Simulation summary

DFT (r2SCAN) run on NiCuF6 (space group R-3), (11-20) surface, 4.9 Å film finished: mean nearest-neighbor separation = 1.753 angstrom, geometric slab thickness excluding atomic radii = 5.522 angstrom, minimum distance between any two atoms = 1.708 angstrom
r2SCAN+SOC run on Ge2WZr2 (space group P4/mbm, No. 127), substitutional Ta impurity at the Zr site, on 1 of 12 sublattice sites (remark: doubtful: it includes the strain energy of another functional's geometry) finished: substitution energy E_sub = 1.30 eV
DFT-PBEsol run on CdN2Si (space group Pna2_1, No. 33), (010) surface plane, d_slab = 6.7 Å finished: ionization energy = 5.73 eV
hybrid DFT (HSE06) run on KCuH2 (space group C2/m), (110) surface, 12.5 Å film finished: calculated min. direct gap = 2.868 eV
MS-B86bl run on PdPtSeTe3 (space group P3m1, No. 156), two-dimensional (2D) nanosheet, 1L (remark: doubtful) finished: DOS within ~0.2 eV of EF = 0.617 states/eV per atom
DFT-PBEsol run on aluminum vanadate (space group Pnc2, No. 30), neutral Al on the vanadium site, 24-atom simulation cell finished: net magnetic moment of the simulation cell (spin only) = 2 Bohr magnetons, largest single-site spin moment (m_max) = 0.334 Bohr magnetons
vdW-DF run on MoO3-II (space group P21/m), Sn substituting for Mo, 1 in 8 finished: net magnetic moment of the simulation cell (spin only) = 2 Bohr magnetons, largest single-site spin moment (m_max) = 0.910 Bohr magnetons
hybrid DFT (HSE06) run on C5GeSi6 (space group Pm, No. 6), substitutional B impurity at the C site (site 3 of 5), on 1 of 10 sublattice sites finished: DOS within ~0.4 eV of EF = 0.024 states/eV per atom